Computed values

We ran RPBE-D3//r2SCAN+rVV10 on MeOH adsorbed on Si(100)-(2×1), with one OH and one H on each dimer, and every OH on the same side of the row (molecular adsorption, coverage 0.85 nm⁻²) (remark: not checked against measurements) and found that its adsorption energy E$_{ads}$ (negative = exothermic) is -0.65 eV.
We ran RPBE on rescaled rev-vdW-DF2 geometries on As in place of one Si atom 4.5 Å below the Si-terminated hexagonal MoSi2(10-11) surface (remark: the same calculation in rev-vdW-DF2 missed its lab check on pure metals) and found that its substitution energy of As for Si (As referenced to gas-phase AsH$_{3}$ minus 3/2 H$_{2}$, Si to solid Si) is 0.60 eV.
We ran transition-state theory on ωB97M-V//r2SCAN+rVV10 on the reaction N-H* + SiH3Me → N-SiH2Me* + H2 (SiH3Me = methylsilane) on a-Si$_{3}$N$_{4}$ with 4.3 NH$_{2}$/nm² and 4.3 NH/nm² (A = 1.16 nm², P = 10 Pa) (remark: r2SCAN+rVV10 missed its lab check on sticking probabilities; its edge-sharing tetrahedra may be unusually reactive; one patch of a glass that a learned potential made; the slab has a lower form) and found that its Arrhenius activation energy E$_{a}$ with the adsorbed state as initial state, T = 250 °C is 1.53 eV, its lg(k/s⁻¹) for the reaction starting from the adsorbed state, 250 °C is -4.1, its log10 of the backward rate constant (s⁻¹) at 250 °C is -10.6 and its lg of the reactive collision probability at the surface at 250 °C is -16.5.
We ran detailed balance with unit sticking on r2SCAN+rVV10//rev-vdW-DF2 on SiCl2F2 adsorbed on Si-terminated NiSi2(111) (remark: the same calculation in rev-vdW-DF2 missed its lab check on binding energies) and found that its log10 k$_{des}$(200 °C) in s⁻¹ is 13.0, its log10 k$_{des}$(300 °C) in s⁻¹ is 13.4 and its log10 k$_{des}$(400 °C) in s⁻¹ is 13.7.
When CHC adsorbed on (100)-oriented CoSi with Co/Si termination after predeposition of 16.2 Si atoms/nm² (supercell area of 1.17 nm²) is calculated with r2SCAN+rVV10//rev-vdW-DF2 (remark: the same calculation in rev-vdW-DF2 missed its lab check on clean surfaces; the surface itself rearranges; the layer rearranges into a lower form than its reference; the layer is metastable; the slab's lower magnetic state isn't used), the formation energy ΔE$_{f}$ with respect to gaseous CH$_{4}$ and H$_{2}$ is 2.38 eV and the ΔE$_{ads}$ relative to the clean surface (positive = weaker adsorption) is -1.13 eV.
When the $\mathrm{Mn_{Si}}$ defect in 4H-SiC [P6$_{3}$mc] (4H polytype, charge -1, spin 2, on the quasi-cubic site of Si, about Cs symmetry, nucleus: Si with 4 C at 1.83 to 1.90 Å, 3.09 Å from the atom with the most spin, mean of 2 alike, the higher in isotropic coupling's size of 2 such) is calculated with r2SCAN on HSE06 geometries (remark: the isotropic part lacks core polarization), the isotropic ²⁹Si hyperfine parameter A$_{iso}$ is -9.45 MHz and the anisotropic HF interaction constant b for ²⁹Si (defined by A∥ = a + 2b) is -0.62 MHz.
We ran r2SCAN+rVV10 on rock salt Al0.67Sc0.33N with Y on 4.17% of the cation sites (stress-free, one quasi-random Al30Sc16Y2N48 cell) and found that its average effective coordination number of N is 5.7 and its d$_{mean}$(N), bond length is 2.113 Å.
When the reactant complex of the gas-phase abstraction Rh(C2H4)2(acac) + H → Rh(CH3C(O)CHC(CH2)O)(C2H4)2 + H2 (doublet; acac: acetylacetonate) is calculated with ωB97X-D3(BJ), the total spin population on the atoms of the first reactant is 0.88.